Q: What does r2SCAN+rVV10 give for a gain peak (mostly the symmetric C-H stretch of CH3 bonded to Si) in the infrared difference spectrum (after less before, reacting groups only, field normal to the surface, 20 cm-1 line width) of the step SiMe3(NMe2) → SiMe3* + NMe2* on bare α-Al2O3(0001) (1.4 nm² cell) (remark: such values missed their lab check in r2SCAN+rVV10; the product may have lower forms)?
A: The harmonic wavenumber is 3001 cm-1.

Q: What does DD-r2SCAN give for Si on Zr's site in monoclinic ZrO2 in P21/c (net spin 1 μB at charge +1 and 0 μB at charge 0, in a metastable form at charge +1) (remark: from an extrapolated curve; such barriers missed their lab check, and real ones can be far lower)?
A: The Marcus capture barrier (electron capture at charge +1) is 2.21 eV.

Q: What does rev-vdW-DF2//r2SCAN+rVV10 give for the reaction Ru(tmm)(CO)2* + H2 → Ru(tmm)(CO)(H2)* + CO on amorphous Si3N4 with 4.3 NH2 and 4.3 NH per nm², carrying the product of Ru(tmm)(CO)3 → Ru(tmm)(CO)2* + CO (1.16 nm² cell) (remark: not checked against measurements; a lower path may exist; its edge-sharing tetrahedra may be unusually reactive; one patch of a glass that a learned potential made; the slab has a lower form)?
A: The activation barrier (from the adsorbed state) is 1.97 eV and the transition-state energy (relative to the separated reactants) is 1.88 eV.

Q: What does r2SCAN give for Mg on Zn's site next to Si on Ga's site in InGaZnO4 in P2/m (Ga and Zn ordered in rows, charge +1, C1 symmetry, local vibrational mode: the 2nd highest of 4)?
A: The share of the mode's kinetic energy (on the defect's Si) is 0.44, the share of the mode's kinetic energy (on an O 1.66 Å from the defect's Si, the higher in share of 2 such) is 0.26 and the share of the mode's kinetic energy (on an O 1.66 Å from the defect's Si, the lower in share of 2 such) is 0.24.

Task: estimate the r2SCAN result for an O atom (bonded to 1 In, 1 Ga and 2 Zn; 3.15 Å from the defect) at interstitial H (charge -1; as a hydroxyl; nearest metals Zn at 2.4 Å, Zn at 2.5 Å, In at 2.5 Å, Zn at 2.5 Å and In at 2.9 Å) in amorphous 5:1:6 indium-gallium-zinc oxide (remark: not checked against measurements; a learned potential made the glass; metals trap two of the electrons, and in HSE06 such forms are almost never as stable as charge +1; includes a lasting rearrangement of the glass; without the cell's charged background, about 0.2 eV higher per unit of positive charge; with the core hole its sign may differ).
Answer: initial-state O 1s binding-energy shift (relative to its element's mean in the defect-free film) 0.12 eV and initial-state O 1s binding-energy shift (relative to the same atom without the defect) -0.06 eV

Q: What does r2SCAN+rVV10 give for an O atom (bonded to C) of intact adsorbed CO2 on (2×2)-O_hcp/Ru(0001) at θ_O = 0.25 (coverage 0.99 per nm²)?
A: The bond length O-C is 1.15 Å and the height above the adsorbate-free surface's top heavy atom is 2.5 Å.

Q: What does ωB97M-V//ωB97X-D3(BJ) give for gaseous AlMe2Ph (name: dimethyl(phenyl)aluminium)?
A: The Al 3p share of the extra electron's orbital in the relaxed anion is 53 %, the Al 3s share of the extra electron's orbital in the relaxed anion is 14 %, the C 2p share of the extra electron's orbital in the relaxed anion is 10 %, the H 1s share of the extra electron's orbital in the relaxed anion is 6 %, the share of the extra electron's orbital in the relaxed anion that lies outside the free atoms' occupied shells is 13 % and the root-mean-square radius of the extra electron's orbital in the relaxed anion is 2.6 Å.

Task: estimate the rev-vdW-DF2 result for the Si₃H₈ adsorbate on the Co/Si-terminated CoSi(100) facet (remark: this method missed its lab check; an adsorbate has partly split; some starts fell apart, so it may be short-lived).
Answer: adsorption energy (negative if bound) -3.47 eV and formation energy (against SiH4(g) and H2(g)) -3.31 eV

Q: What does r2SCAN ΔSCF on HSE06 geometries give for a Ga atom (bonded to 3 N at 2.02 to 2.04 Å and 1 Al at 2.61 Å; 1.5 Å from the defect's centre; 0.7 Å into the Al0.25Ga0.75N from the interface at the Ga face (0001) of Al0.25Ga0.75N) at an O vacancy (charge 0; 0.8 Å into the amorphous Al2O3 from the interface at the Ga face (0001) of Al0.25Ga0.75N) in a stack of Al₀.₂₅Ga₀.₇₅N(0001)–Al₂O₃ interface structure (remark: atoms' shifts narrowly missed their lab check; one small model of the interface; the glass has partly ordered)?
A: The core-level Ga 2p binding-energy shift (relative to the mean line inside the Al0.25Ga0.75N without the defect) is -0.56 eV.

Q: What does optB88-vdW//rev-vdW-DF2 give for the reaction Ir(MeCp)(cod)* → Ir(cyclo[CCH2CH2CHCHCH2CH2CH])(MeCp)* + H* on Ir(111) precovered with 5.6 NH per nm² (1.61 nm² cell, cod: 1,5-cyclooctadiene) (remark: the same calculation in rev-vdW-DF2 missed its lab check on clean surfaces' barriers; the layer has a lower arrangement that the search missed; the search may have missed a lower arrangement of the layer; any barrier to entering the layer is left out)?
A: The energy of the transition state relative to the gas-phase reactant is -0.08 eV.

Q: What does PBE0-D4//rev-vdW-DF2 give for solid Sn(C9H16NS2)2(C4H9)2 (C9H16NS2 has SMILES CCN(C(=S)[S-])C1CCCCC1, C4H9 has SMILES [CH2-]CCC) (molecular crystal, space group P-1, 2 formula units per primitive cell, an ordered model of a disordered crystal) (remark: the same calculation in rev-vdW-DF2 missed its lab check on differences between like compounds)?
A: The static sublimation energy (no vibrations) is 179.2 kJ/mol, the sublimation enthalpy at 298 K (estimated as the static energy minus 2RT) is 174.2 kJ/mol and the D4 dispersion part of the static sublimation energy is 202.0 kJ/mol.

Task: estimate the HSE06 result for oxygen vacancy with 2 incorporated hydrogen atoms near the interface of amorphous HfO₂ on amorphous InGaZn₄O₇ (0.2 Å into the amorphous HfO2 from interface 1) (remark: one site in one model; a metastable level; this method missed its lab check).
Answer: transition level above valence band of amorphous InGaZn4O7 (+1/0) 1.27 eV

Task: estimate the ωB97X-D3(BJ) result for the pre-reaction complex of the gas-phase oxidative addition Co(CO)₂(NO) + HI → CoHI(CO)₂(NO) (singlet) (remark: spin-contaminated).
Answer: I-H distance (bond that the reaction breaks) 1.61 Å, I-H Mayer bond order (bond that the reaction breaks) 0.96, Co-I distance (bond that the reaction forms) 2.63 Å, Co-I Mayer bond order (bond that the reaction forms) 0.47, Co-H distance (bond that the reaction forms) 3.36 Å and Co-H Mayer bond order (bond that the reaction forms) 0.00

Q: What does CCSD(T)//ωB97X-D3(BJ) give for the gas-phase dissociative ionization e⁻ + SiMe3(NC4H8) → SiMe2(NC4H8)⁺ + CH3 + 2 e⁻ (ligand: pyrrolidino) (remark: not checked against measurements)?
A: The thermochemical threshold energy at 0 K is 9.17 eV.

Task: estimate the optB88-vdW//rev-vdW-DF2 result for W(110) slab with a NH₃ adsorbate layer (1.14 nm² cell) (remark: at best metastable in rev-vdW-DF2; the program warned about an electronic state).
Answer: mean adsorption energy per adsorbate (negative if bound) (8.8 per nm²) -0.56 eV

Task: estimate the r2SCAN + Boltzmann transport with a constant mean free path result for the Sc-Os compound ScOs₂ in P6₃/mmc (r2SCAN structure) (remark: this method missed its lab check; so anisotropic that a polycrystal's value can lie far from the mean).
Answer: apparent carrier density from the size of the mean Hall coefficient at 295 K 5.49 ×10²² cm⁻³ and Hall mobility at 295 K per nm of mean free path 1.06 cm²/(V s)